We ran r2SCAN+rVV10 with independent particles and HSE06's gap on HfSe$_2$S in P2$_1$/m, #11 (gap: HSE06, wavelength: 589, thickness: 500) and found that its spread of the onset of absorption between polarisations is 0.44 eV, its absorption coefficient at 589 nm is 5.85 per μm, its limiting solar efficiency of a film 500 nm thick is 19.1 % and its electronic permittivity by independent particles is 9.50. We ran r2SCAN with independent particles and HSE06's gap on KTl$_2$BSe$_3$ in P2$_1$/m, #11 (gap: HSE06, wavelength: 589, thickness: 500) and found that its spread of the onset of absorption between polarisations is 0.56 eV, its absorption coefficient at 589 nm is 0.53 per μm, its limiting solar efficiency of a film 500 nm thick is 16.3 % and its electronic permittivity by independent particles is 6.73. When NaSrP in P$\bar{6}$2m, #189 (gap: HSE06, wavelength: 589, thickness: 500) is calculated with r2SCAN with independent particles and HSE06's gap, the spread of the onset of absorption between polarisations is 0.42 eV, the absorption coefficient at 589 nm is 1.65 per μm, the limiting solar efficiency of a film 500 nm thick is 20.8 % and the electronic permittivity by independent particles is 6.80. When SrCrO2 in P4/mmm (gap: own, wavelength: 589, thickness: 500) is calculated with r2SCAN+U+rVV10 with independent particles and r2SCAN+U+rVV10's gap, the spread of the onset of absorption between polarisations is 0.08 eV, the absorption coefficient at 589 nm is 13.78 per μm, the limiting solar efficiency of a film 500 nm thick is 16.7 % and the electronic permittivity by independent particles is 5.64. We ran r2SCAN with independent particles and HSE06's gap on Tl$_3$BSe$_3$ in P2$_1$/m, #11 (gap: HSE06, wavelength: 589, thickness: 500) and found that its spread of the onset of absorption between polarisations is 0.37 eV, its absorption coefficient at 589 nm is 1.01 per μm, its limiting solar efficiency of a film 500 nm thick is 16.2 % and its electronic permittivity by independent particles is 8.14. We ran r2SCAN with independent particles and G0W0's gap on Ca3N2 in R-3c (gap: G0W0, wavelength: 589, thickness: 500) and found that its spread of the onset of absorption between polarisations is 0.03 eV, its absorption coefficient at 589 nm is 3.46 per μm, its limiting solar efficiency of a film 500 nm thick is 21.9 % and its electronic permittivity by independent particles is 5.61. When cubic dicalcium silicide (gap: HSE06, wavelength: 589, thickness: 500) is calculated with r2SCAN with independent particles and HSE06's gap, the spread of the onset of absorption between polarisations is 0.00 eV, the absorption coefficient at 589 nm is 19.89 per μm, the limiting solar efficiency of a film 500 nm thick is 30.1 % and the electronic permittivity by independent particles is 9.92. When Cs2NaInH6 in R-3m (gap: G0W0, wavelength: 589, thickness: 500) is calculated with r2SCAN with independent particles and G0W0's gap, the spread of the onset of absorption between polarisations is 0.18 eV, the absorption coefficient at 589 nm is 0.00 per μm, the electronic permittivity by independent particles is 3.17 and the Abbe number is 28.5.